Computed values

[r2SCAN] 10H-zinc sulfide, at 600 K: upper cut-off frequency enclosing 50% of the integrated spectral thermal conductivity κ(ω) = 52 cm-1, upper cut-off frequency enclosing 90% of the integrated spectral thermal conductivity κ(ω) = 108 cm-1
[r2SCAN] Al₂Cu₂TeSe₃ in C2, at 300 K: upper cut-off frequency enclosing 50% of the integrated spectral thermal conductivity κ(ω) = 29 cm-1, upper cut-off frequency enclosing 90% of the integrated spectral thermal conductivity κ(ω) = 66 cm-1
[r2SCAN] PtAgO₂ in P2/m, at 300 K: upper cut-off frequency enclosing 50% of the integrated spectral thermal conductivity κ(ω) = 148 cm-1, upper cut-off frequency enclosing 90% of the integrated spectral thermal conductivity κ(ω) = 259 cm-1
[r2SCAN+rVV10] Sr3Ca3TiS8 in R-3m, at 600 K: upper cut-off frequency enclosing 50% of the integrated spectral thermal conductivity κ(ω) = 49 cm-1, upper cut-off frequency enclosing 90% of the integrated spectral thermal conductivity κ(ω) = 125 cm-1
[r2SCAN] TiSr₂O₃F₂ in P4/nmm, at 300 K: upper cut-off frequency enclosing 50% of the integrated spectral thermal conductivity κ(ω) = 82 cm-1, upper cut-off frequency enclosing 90% of the integrated spectral thermal conductivity κ(ω) = 396 cm-1
[r2SCAN+U] DyFeO3 in Pnma, at 300 K: upper cut-off frequency enclosing 50% of the integrated spectral thermal conductivity κ(ω) = 61 cm-1, upper cut-off frequency enclosing 90% of the integrated spectral thermal conductivity κ(ω) = 236 cm-1
[r2SCAN+rVV10] TiP2S8 in P-4n2, at 600 K: upper cut-off frequency enclosing 50% of the integrated spectral thermal conductivity κ(ω) = 39 cm-1, upper cut-off frequency enclosing 90% of the integrated spectral thermal conductivity κ(ω) = 82 cm-1
[r2SCAN] Mg₂C (dimagnesium carbide) in Fm3̄m, at 300 K: upper cut-off frequency enclosing 50% of the integrated spectral thermal conductivity κ(ω) = 165 cm-1, upper cut-off frequency enclosing 90% of the integrated spectral thermal conductivity κ(ω) = 326 cm-1
[r2SCAN+U] Co₂SeO₃F₂ in Pnma, at 600 K: upper cut-off frequency enclosing 50% of the integrated spectral thermal conductivity κ(ω) = 58 cm-1, upper cut-off frequency enclosing 90% of the integrated spectral thermal conductivity κ(ω) = 203 cm-1
[r2SCAN] SrAl12O19 in P63mc, at 600 K: upper cut-off frequency enclosing 50% of the integrated spectral thermal conductivity κ(ω) = 118 cm-1, upper cut-off frequency enclosing 90% of the integrated spectral thermal conductivity κ(ω) = 408 cm-1
[r2SCAN+rVV10] Nd3AgSiSe7 in P63, at 600 K: upper cut-off frequency enclosing 50% of the integrated spectral thermal conductivity κ(ω) = 36 cm-1, upper cut-off frequency enclosing 90% of the integrated spectral thermal conductivity κ(ω) = 81 cm-1
[r2SCAN+U] inverse spinel nickel ferrite in Imma, at 600 K: upper cut-off frequency enclosing 50% of the integrated spectral thermal conductivity κ(ω) = 71 cm-1, upper cut-off frequency enclosing 90% of the integrated spectral thermal conductivity κ(ω) = 194 cm-1
[r2SCAN+U] MnSeO₃ (manganese selenite) in P2₁/c, at 300 K: upper cut-off frequency enclosing 50% of the integrated spectral thermal conductivity κ(ω) = 32 cm-1, upper cut-off frequency enclosing 90% of the integrated spectral thermal conductivity κ(ω) = 166 cm-1
[r2SCAN+U] FeOF (iron oxyfluoride) in Pmn2₁, at 300 K: upper cut-off frequency enclosing 50% of the integrated spectral thermal conductivity κ(ω) = 107 cm-1, upper cut-off frequency enclosing 90% of the integrated spectral thermal conductivity κ(ω) = 274 cm-1
[r2SCAN] Be₃ZnKF₉ in P6̄c2, at 300 K: upper cut-off frequency enclosing 50% of the integrated spectral thermal conductivity κ(ω) = 45 cm-1, upper cut-off frequency enclosing 90% of the integrated spectral thermal conductivity κ(ω) = 248 cm-1
[r2SCAN] Zn₄Se₃S in R3m, at 300 K: upper cut-off frequency enclosing 50% of the integrated spectral thermal conductivity κ(ω) = 41 cm-1, upper cut-off frequency enclosing 90% of the integrated spectral thermal conductivity κ(ω) = 90 cm-1
[r2SCAN] stibiocolumbite (NbSbO₄), at 300 K: upper cut-off frequency enclosing 50% of the integrated spectral thermal conductivity κ(ω) = 55 cm-1, upper cut-off frequency enclosing 90% of the integrated spectral thermal conductivity κ(ω) = 282 cm-1
[r2SCAN+rVV10] In₄CdAs₄Se in R3m, at 300 K: upper cut-off frequency enclosing 50% of the integrated spectral thermal conductivity κ(ω) = 32 cm-1, upper cut-off frequency enclosing 90% of the integrated spectral thermal conductivity κ(ω) = 73 cm-1
[r2SCAN] CsGa₃Se₂O₆F₆ in P6₃mc, at 300 K: upper cut-off frequency enclosing 50% of the integrated spectral thermal conductivity κ(ω) = 43 cm-1, upper cut-off frequency enclosing 90% of the integrated spectral thermal conductivity κ(ω) = 239 cm-1
[r2SCAN] CaSn(BO3)2 in R-3, at 300 K: upper cut-off frequency enclosing 50% of the integrated spectral thermal conductivity κ(ω) = 81 cm-1, upper cut-off frequency enclosing 90% of the integrated spectral thermal conductivity κ(ω) = 191 cm-1
[r2SCAN+rVV10] AuF (gold(I) fluoride) in P2₁/m, at 300 K: upper cut-off frequency enclosing 50% of the integrated spectral thermal conductivity κ(ω) = 63 cm-1, upper cut-off frequency enclosing 90% of the integrated spectral thermal conductivity κ(ω) = 145 cm-1
[r2SCAN+U] hexagonal cerium phosphate, at 600 K: upper cut-off frequency enclosing 50% of the integrated spectral thermal conductivity κ(ω) = 54 cm-1, upper cut-off frequency enclosing 90% of the integrated spectral thermal conductivity κ(ω) = 196 cm-1
[r2SCAN+rVV10] MnPSe₄ in C2/m, at 300 K: upper cut-off frequency enclosing 50% of the integrated spectral thermal conductivity κ(ω) = 55 cm-1, upper cut-off frequency enclosing 90% of the integrated spectral thermal conductivity κ(ω) = 123 cm-1
[r2SCAN+U] gamma-manganese dioxide in C2/m, at 300 K: upper cut-off frequency enclosing 50% of the integrated spectral thermal conductivity κ(ω) = 124 cm-1, upper cut-off frequency enclosing 90% of the integrated spectral thermal conductivity κ(ω) = 281 cm-1